DFT results

formula; symmetry; system; theory; result
C30H20; P-1, no. 2; -; HSE06+D3; "lattice parameter a 9.254 Å; cell parameter along the b axis 10.89 Å; unit-cell edge length c 10.84 Å; mass density 1.280 g/cm3; mean nearest-neighbor separation 1.145 Å; shortest H–neighbor distance in the first coordination shell 1.081 Å"
HgIn4As4Te; R3m; -; r²SCAN; "lattice parameter a 4.366 Å; unit-cell edge length c 54.15 Å; mass density 6.058 g/cm3; mean nearest-neighbor separation 2.656 Å"
AlCdCuSe3; Cm, no. 8; -; HSE; "lattice parameter a 13.51 Å; cell parameter along the b axis 4.049 Å; unit-cell edge length c 5.837 Å; mass density 5.066 g/cm3; mean nearest-neighbor separation 2.433 Å; lattice angle β of the conventional cell 115.4 degrees"
Ni2Ag2Cu3Al3; Cm; at 6 GPa; r²SCAN; "lattice parameter a 12.34 Å; cell parameter along the b axis 3.849 Å; unit-cell edge length c 5.970 Å; mass density 7.578 g/cm3; mean nearest-neighbor separation 2.400 Å; shortest Cu–neighbor distance in the first coordination shell 2.308 Å"